Q: What does optB88-vdW//r2SCAN+rVV10 give for the reaction HfCl4 → HfCl3* + Cl* at a full inhibitor layer of butylphosphonic acid (bound by BuPO3H2 → PC4H10O3* + ½ H2; 5.9 per nm²) on bare Mo(110) (1.54 nm² cell) (remark: not checked against measurements; a higher saddle may lie on the way; an inhibitor lifts off the surface, over an unknown barrier; includes a rearrangement of the surface; the inhibitors move aside, over an unknown barrier; the top may be a constrained point on the way into the layer)?
A: The transition-state energy (relative to the separated reactants) is 0.93 eV and the shift of the transition-state energy by the inhibitor (inhibited less uninhibited surface, each at its best site) is 3.69 eV.

Q: What does PBEsol ΔSCF on r2SCAN+rVV10 geometries give for a Cl atom (bonded to Si, and to Al of the surface; one of 2 alike) of intact adsorbed Si2Cl6 on bare, unpassivated (0001) surface of the α polymorph of Al2O3 (0.73 nm⁻² coverage) (remark: its lab check passed, but had no case like this; at best metastable, as a reacted form is lower)?
A: The core-level Cl 2p3/2 binding energy (from the vacuum level of the adsorbate-free surface, calibrated to one measured line) is 206.51 eV.

Q: What does optB88-vdW//r2SCAN+rVV10 give for the reaction [CH3S]* + Ru(tmm)(CO)3 → [CH3S]Ru(tmm)(CO)2* + CO (Ru(tmm)(CO)3 = tricarbonyl(trimethylenemethane)ruthenium) at a full inhibitor layer of methanethiol (bound by MeSH → CH3S* + ½ H2; 6.2 per nm²) on TiN (100), bare (1.78 nm² surface unit cell) (remark: not checked against measurements)?
A: The reaction energy (from the separated reactants to the separated products) is 0.96 eV.

Q: What does GGA-PBEsol give for wurtzite GaN carrying Be on the cation sublattice at 2.08% site occupancy and O on the anion sublattice at 2.08% site occupancy (zero external stress, random alloy modelled by one Ga47BeN47O SQS) (remark: the same calculation in r2SCAN+rVV10 missed its lab check)?
A: The optical permittivity perpendicular to c is 5.79 and the optical permittivity along c is 5.96.

Q: What does ωB97M-V//ωB97X-D3(BJ) give for the gas-phase dissociative ionization e⁻ + Rh(OMe) → Rh + OCH3⁺ (rearranged) + 2 e⁻ (remark: not checked against measurements; a ground state's spin is unsure; an atom's spin-orbit lowering may be too small)?
A: The thermochemical threshold energy at 0 K is 9.85 eV.

Task: estimate the HSE06 result for Mn_Si in β-trisilicon tetranitride (space group P63/m) (spin-polarized, total moment 4 μB at charge state -1 and 5 μB at charge state -2) (remark: such values missed their lab check).
Answer: emission width at 0 K (electron capture at charge -1) 0.63 eV and emission width at 0 K (hole capture at charge -2) 0.60 eV

Q: What does r²SCAN give for a V_O defect in the TiN(001)–m-ZrO2(010)–TiN(001) sandwich (4.6 angstrom from the electrode's outer atomic plane at interface no. 1, inside monoclinic ZrO2, bonding partners 3 Zr, 9.2×10¹³ per square centimetre) (remark: one site in one model; includes another atom's leaving its site)?
A: The number of Bader electrons that the electrode gains from the defect is 0.44 and the shortest distance across the vacancy, Zr-Zr is 4.27 Å.

Q: What does DD-PBE0 on HSE06 geometries give for the Sn_In–V_Ga center in indium gallium zinc oxide (space group P2/m) (Ga and Zn ordered in rows, charge -1, spin 1/2, on the In site with 6 O at a mean 2.19 Å, about C1 symmetry, nucleus: Zn with 4 O at 1.95 to 2.01 Å, 1.98 Å from the atom with the most spin) (remark: the isotropic part lacks core polarization)?
A: The isotropic ⁶⁷Zn hyperfine coupling a is -17.4 MHz and the axial ⁶⁷Zn hyperfine coupling b (A∥ = a + 2b) is -1.82 MHz.

Task: estimate the transition-state theory on r2SCAN+rVV10 result for the reaction BuPO3H2 → C4H10O3P* + H* (by C-H scission; BuPO3H2 = butylphosphonic acid) on bare Cu(111) (1.48 nm² cell, gas at 10 Pa) (remark: this method missed its lab check on sticking probabilities; with estimated vibrations).
Answer: log10 of the prefactor of the reaction from the adsorbed state in s⁻¹ (250 °C) 13.1 and log10 of the rate constant of the reaction from the adsorbed state in s⁻¹ (250 °C) -0.1

Task: estimate the ωB97X-D3(BJ) result for the reactant complex of the gas-phase abstraction Ir(EtCp)(cod) + H → Ir(cyclo[CH2CH2CHCHCH2CHCHCH])(EtCp) + H2 (doublet; cod: 1,5-cyclooctadiene).
Answer: entropy at 298 K and 1 bar relative to the separated reactants -62.2 J/(mol K), total Hirshfeld charge on the first reactant's atoms -0.01 e and net spin population on the first reactant's atoms 0.02

Q: What does r²SCAN give for the Y_Hf–H_i center in monoclinic hafnium(IV) oxide (space group P21/c) (net charge 0 e) (remark: such values missed their lab check)?
A: The initial-state O 1s binding-energy shift from the perfect crystal (one atom 1.1 Å from the defect's centre) is 1.37 eV, the initial-state O 1s binding-energy shift from the perfect crystal (one atom 2.1 Å from the defect's centre) is -0.28 eV, the initial-state O 1s binding-energy shift from the perfect crystal (one atom 2.2 Å from the defect's centre) is -0.16 eV, the initial-state O 1s binding-energy shift from the perfect crystal (one atom 2.3 Å from the defect's centre) is -0.28 eV, the initial-state O 1s binding-energy shift from the perfect crystal (one atom 2.7 Å from the defect's centre) is -0.29 eV and the initial-state O 1s binding-energy shift from the perfect crystal (one atom 3.0 Å from the defect's centre) is 0.07 eV.

Q: What does r2SCAN-D4//PBE0-D3(BJ) give for the gas-phase reaction Si(nPr)(OMe)3 + NH3 → Si(NH2)(OMe)3 + C3H8?
A: The reaction enthalpy at 298 K is -67.3 kJ/mol.